Computed values

## orthorhombic CsF6FeMn in Imma
DFT-r2SCAN results
density: 4.05 g/cm³
energy above competing phases: -21 meV/atom
cohesive energy: 4.42 eV/atom
states at Fermi level: 0.10 per eV per atom

## tetragonal BaBiO3 in I4/m
DFT-HSE06 results
computed band gap: 0.6 eV

## rhombohedral F6TlV in R-3
HSE06 under pressure (with r2SCAN's cells and pressures) results
least direct HSE06 gap's slope with the logarithm of the volume: 5.92 eV

## trigonal CaCu2S2 in P-3m1
DFT-HSE06 results
computed least direct gap: 2.42 eV